DFT (r2SCAN) predicts that an O atom (bonded to 3 In and 1 Ga; 3.01 Å from the defect) at an O vacancy (charge +2; the missing O was bonded to 4 In; nearest metals In at 2.2 Å, In at 2.4 Å, In at 2.6 Å, In at 2.7 Å and In at 3.5 Å) in amorphous oxide of In and Ga in the atomic ratio 2:1 (remark: such values missed their lab check; a learned potential made the glass) has an oxygen-17 quadrupolar coupling C_Q of 2.57 MHz and an electric-field-gradient (EFG) asymmetry η of 0.76. HSE06 on r²SCAN geometries predicts that an O atom (bonded to 3 Ga at 1.86 to 1.95 Å) (the lower in coupling of 2 such) in amorphous oxide of Ga and Zn in the atomic ratio 2:1 (pristine, quenched model 5) (remark: such values missed their lab check; a learned potential made the glass) has an oxygen-17 quadrupolar coupling C_Q of 5.08 MHz. DFT (r2SCAN) predicts that an O atom (bonded to 2 In and 2 Ga; 4.00 Å from the defect) at an O vacancy with one H 6.8 Å away (charge +1; as H on metal; the missing O was bonded to 2 In, 1 Ga and 1 Zn; the metals nearest to the vacant site are Zn at 1.9 Å, In at 1.9 Å, Ga at 2.3 Å, In at 2.5 Å and In at 3.4 Å) in amorphous In-Ga-Zn oxide (In:Ga:Zn = 3:2:1) (remark: such values missed their lab check; a learned potential made the glass; includes a lasting rearrangement of the glass) has an oxygen-17 quadrupolar coupling C_Q of -3.58 MHz and an electric-field-gradient (EFG) asymmetry η of 0.83. HSE06 on r²SCAN geometries gives an O atom (bonded to 1 In, 2 Ga and 1 Zn; to 1 In and 2 Ga without the defect; 3.64 Å from the defect) at an O vacancy (charge +2; the missing O was bonded to 2 Ga and 1 Zn; nearest metals Ga at 2.0 Å, Zn at 2.1 Å, Zn at 2.7 Å, Ga at 3.2 Å and Ga at 3.2 Å) in amorphous In-Ga-Zn oxide (In:Ga:Zn = 2:3:1) (remark: such values missed their lab check; a learned potential made the glass; includes a lasting rearrangement of the glass) an oxygen-17 quadrupolar coupling C_Q of 3.63 MHz. LAK on r²SCAN geometries gives an O atom (bonded to 4 Zn; 3.78 Å from the defect) at an O vacancy with one H 4.0 Å away (charge -1; as H on metal; the missing O was bonded to 2 Ga and 2 Zn; the metals nearest to the vacant site are Ga at 1.3 Å, Zn at 1.8 Å, Zn at 2.0 Å, Zn at 3.1 Å and Ga at 3.6 Å) in amorphous oxide with a metal composition of In:Ga:Zn = 1:3:6 (remark: such values missed their lab check; a learned potential made the glass; metals trap two of the electrons, and in HSE06 such forms are almost never as stable as charge +1; includes a lasting rearrangement of the glass) an oxygen-17 quadrupolar coupling C_Q of 1.76 MHz. HSE06 on r²SCAN geometries predicts that an O atom (bonded to 1 In and 3 Zn at 1.94 to 2.10 Å) in amorphous oxide of In and Zn in the atomic ratio 1:3 (pristine, quenched model 5) (remark: such values missed their lab check; a learned potential made the glass) has an oxygen-17 quadrupolar coupling C_Q of 1.26 MHz. HSE06 on r²SCAN geometries gives an O atom (bonded to 2 Ga and 1 Zn; 2.73 Å from the defect) at an O vacancy holding one H (charge -1; as H on metal; the missing O was bonded to 1 In, 1 Ga and 1 Zn; nearest metals Ga at 1.6 Å, Zn at 1.7 Å, In at 2.5 Å, Zn at 3.2 Å and Ga at 3.2 Å) in amorphous In-Ga-Zn oxide (In:Ga:Zn = 1:2:1) (remark: such values missed their lab check; a learned potential made the glass; metals trap two of the electrons, and in HSE06 such forms are almost never as stable as charge +1; the sign means little, as η is near 1) an oxygen-17 quadrupolar coupling C_Q of -5.14 MHz. HSE06 on r²SCAN geometries predicts that an O atom (bonded to 4 In; 3.49 Å from the defect) at an O vacancy (charge 0; the missing O was bonded to 3 In; nearest metals In at 2.3 Å, In at 2.3 Å, In at 2.4 Å, In at 2.8 Å and In at 3.2 Å) in amorphous oxide of In and Zn in the atomic ratio 5:1 (remark: such values missed their lab check; a learned potential made the glass) has an oxygen-17 quadrupolar coupling C_Q of 1.75 MHz. DFT (r2SCAN) gives an O atom (bonded to 4 In at 2.10 to 2.31 Å) (the higher in coupling of 2 such) in In2O3 in the amorphous phase (pristine, quenched model 5) (remark: such values missed their lab check; a learned potential made the glass) an oxygen-17 quadrupolar coupling C_Q of 3.56 MHz and an electric-field-gradient (EFG) asymmetry η of 0.47. HSE06 on r²SCAN geometries predicts that an O atom (bonded to 1 In and 2 Ga; 2.58 Å from the defect) at interstitial H (charge -1; as H on metal; nearest metals In at 1.8 Å, In at 2.1 Å, Ga at 2.7 Å, In at 3.2 Å and Ga at 3.4 Å) in amorphous In-Ga oxide (In:Ga = 1:1) (remark: such values missed their lab check; a learned potential made the glass; usually not the lowest form at this charge; includes a lasting rearrangement of the glass) has an oxygen-17 quadrupolar coupling C_Q of 3.77 MHz. HSE06 on r²SCAN geometries gives an O atom (bonded to 3 In and 1 Ga at 1.82 to 2.44 Å) in amorphous oxide of In and Ga in the atomic ratio 3:1 (pristine, quenched model 8) (remark: such values missed their lab check; a learned potential made the glass) an oxygen-17 quadrupolar coupling C_Q of 3.06 MHz. HSE06 on r²SCAN geometries predicts that an O atom (bonded to 1 In and 2 Ga at 1.86 to 2.20 Å) (the higher in coupling of 2 such) in amorphous oxide of In and Ga in the atomic ratio 1:5 (pristine, quenched model 8) (remark: such values missed their lab check; a learned potential made the glass) has an oxygen-17 quadrupolar coupling C_Q of 5.06 MHz.